Simulation summary

DFT (r2SCAN) gives InRh<sub>2</sub>NiC in P4/mmm, no. 123 a density of 10.08 g/cm³, a mean distance to the nearest neighbour of 2.155 Å, a lattice constant a of 4.074 Å, a lattice constant c of 3.885 Å and a mean distance from the In site to its 12 nearest neighbours of 2.837 Å.

r2SCAN+rVV10 gives Nb<sub>4</sub>Si<sub>3</sub>GeSe<sub>4</sub> in I-42m, no. 121 (remark: doubtful: it includes the strain energy of another functional's geometry) a formation energy of -0.7 eV/atom.

LAK gives ordered W<sub>0.5</sub>Mo<sub>0.5</sub>Si in P4mm, no. 99 a density of states within about 0.2 eV of the Fermi level of 0.294 states/eV per atom and a mean Fermi velocity of 4.300 10⁵ m/s.

DFT (r2SCAN) predicts that AgAl<sub>3</sub> in P2<sub>1</sub>/m, no. 11 has a phonon-limited resistivity at 300 K of 7 μΩ cm.

RS-DDH predicts that RbYO2 in P63/mmc (on the lattice of CsYO2) has a computed band gap of 5.5 eV.

DFT (PBEsol) predicts that PbSnTeSe in P2<sub>1</sub>/m, no. 11 (+2.4% [100]/[010] shear strain) has a lowest optical phonon at the zone centre (negative if imaginary) of 29.15 cm⁻¹.

optB88-vdW predicts that CaRhMnSi2 in I-4m2 has a volume of 17 Å³/atom.

r2SCAN+D3(BJ)-ATM gives MgZnO2 in I-42d a volume of 12 Å³/atom.